Calculations on triclinic Cs2NiTcO6 (P-1) with r2SCAN+U (remark: the magnetic order is undecided) yield a largest atomic moment of 0.84 μB, a magnetisation of 0.06 T and a lead of parallel spins over the best other order of 0.0 meV per magnetic atom.

Calculations on monoclinic FeTiBr4 (P2/m) with r2SCAN+U (remark: the magnetic order is undecided) yield a largest atomic moment of 3.63 μB, a magnetisation of 0.14 T and a lead of parallel spins over the best other order of -17 meV per magnetic atom.

With r²SCAN, we obtain for tetragonal Pd5PtCu2 (P4/nmm) (remark: the magnetic order is undecided) a largest atomic moment of 0.19 μB, a magnetisation of 0.11 T, a size of the spin polarisation at Fermi level of 39 % and a lead of parallel spins over the best other order of 0.7 meV per magnetic atom.

Calculations on RbFe2S3 (Cmcm) with r²SCAN yield a largest atomic moment of 3.09 μB, a magnetisation of 0.00 T and a lead of parallel spins over the best other order of -513 meV per magnetic atom.

With r²SCAN, we obtain for orthorhombic Sr2CuF6 (Cmce) (remark: the magnetic order is undecided) a largest atomic moment of 0.76 μB, a magnetisation of 0.09 T and a lead of parallel spins over the best other order of 0.0 meV per magnetic atom.

With r²SCAN, we obtain for tetragonal Sr4CaGaSi2 (I4/mcm) a largest atomic moment of 0.48 μB, a magnetisation of 0.00 T, a size of the spin polarisation at Fermi level of 0.0 % and a lead of parallel spins over the best other order of -3.3 meV per magnetic atom.

Calculations on orthorhombic CaFe2Br6 (Pnnm) with r2SCAN+U+rVV10 yield a largest atomic moment of 3.64 μB, a magnetisation of 0.00 T and a lead of parallel spins over the best other order of -18.3 meV per magnetic atom.

With r2SCAN+U, we obtain for Mg2NiO3 (Immm) a largest atomic moment of 1.68 μB, a magnetisation of 0.00 T and a lead of parallel spins over the best other order of -47 meV per magnetic atom.

With r²SCAN, we obtain for tetragonal Zr3Cu4Cd (P4/mmm) a largest atomic moment of 0.43 μB, a magnetisation of 0.00 T, a size of the spin polarisation at Fermi level of 0.0 % and a lead of parallel spins over the best other order of -2.3 meV per magnetic atom.

With r²SCAN, we obtain for Tl4GdTe3 (I4/mcm) a largest atomic moment of 7.16 μB, a magnetisation of 0.34 T, a size of the spin polarisation at Fermi level of 11 % and a lead of parallel spins over the best other order of 4 meV per magnetic atom.

Calculations on Ti2CoNi (P4/mmm) with r²SCAN yield a largest atomic moment of 1.47 μB, a magnetisation of 0.00 T, a size of the spin polarisation at Fermi level of 0.0 % and a lead of parallel spins over the best other order of -21 meV per magnetic atom.

With r²SCAN, we obtain for rhombohedral Li2OsNbO6 (R3) a largest atomic moment of 1.24 μB, a magnetisation of 0.00 T and a lead of parallel spins over the best other order of -92 meV per magnetic atom.

With r²SCAN, we obtain for VNi3 (I4/mmm) a largest atomic moment of 0.45 μB, a magnetisation of 0.00 T, a size of the spin polarisation at Fermi level of 0.0 % and a lead of parallel spins over the best other order of -6 meV per magnetic atom.

Calculations on hexagonal LiOsO3 (lithium osmate) (P6322) with r²SCAN yield a largest atomic moment of 0.98 μB, a magnetisation of 0.00 T, a size of the spin polarisation at Fermi level of 0.0 % and a lead of parallel spins over the best other order of -139 meV per magnetic atom.

With r²SCAN, we obtain for orthorhombic CeRhSi2 (Cmcm) a largest atomic moment of 0.75 μB, a magnetisation of 0.00 T, a size of the spin polarisation at Fermi level of 0.0 % and a lead of parallel spins over the best other order of -7 meV per magnetic atom.

With r²SCAN, we obtain for monoclinic V3Sn2Se2 (C2) a largest atomic moment of 1.76 μB, a magnetisation of 0.00 T and a lead of parallel spins over the best other order of -105 meV per magnetic atom.

Calculations on orthorhombic NiSeCl (Pmmn) with r2SCAN+rVV10 yield a largest atomic moment of 0.52 μB, a magnetisation of 0.00 T, a size of the spin polarisation at Fermi level of 0.0 % and a lead of parallel spins over the best other order of -19 meV per magnetic atom.

Calculations on Fe7Zn (Im-3m) with r²SCAN yield a largest atomic moment of 2.73 μB, a magnetisation of 2.20 T, a size of the spin polarisation at Fermi level of 34 % and a lead of parallel spins over the best other order of 149 meV per magnetic atom.

With PBE, we obtain for hexagonal CrNbN2 (P-6m2) a largest atomic moment of 1.36 μB, a magnetisation of 0.00 T, a size of the spin polarisation at Fermi level of 0.0 % and a lead of parallel spins over the best other order of -52 meV per magnetic atom.

Calculations on MnFeSiO4 (Imma) with r2SCAN+U yield a largest atomic moment of 4.22 μB, a magnetisation of 0.00 T and a lead of parallel spins over the best other order of -23 meV per magnetic atom.

Calculations on Nb3Au (Pm-3n) with r²SCAN yield a largest atomic moment of 0.14 μB, a magnetisation of 0.11 T, a size of the spin polarisation at Fermi level of 14 % and a lead of parallel spins over the best other order of 1.5 meV per magnetic atom.

Calculations on ThOsBr (P63/mmc) with r2SCAN+rVV10 yield a largest atomic moment of 0.19 μB, a magnetisation of 0.08 T, a size of the spin polarisation at Fermi level of 15 % and a lead of parallel spins over the best other order of 6 meV per magnetic atom.

With r²SCAN, we obtain for cubic NaTl2CrF6 (Fm-3m) a largest atomic moment of 2.40 μB, a magnetisation of 0.23 T and a lead of parallel spins over the best other order of 0.0 meV per magnetic atom.

With r²SCAN, we obtain for cubic BaSrCuNbO6 (F-43m) a largest atomic moment of 1.00 μB, a magnetisation of 0.00 T and a lead of parallel spins over the best other order of -112 meV per magnetic atom.